Simulation summary

Cs2PSe5 [No. 2] by PBEsol -> calculated widest gap near the Fermi level 1.363 eV, calculated gap between filled and empty levels 1.363 eV
CsB2TaO6 [No. 31], substitutional Hf on the Ta site, 1 out of 4 by HSE06 -> calculated widest gap near the Fermi level 3.407 eV, calculated gap between filled and empty levels 2.041 eV, net spin moment of the cell 1 μB, largest spin moment on one atom 0.815 μB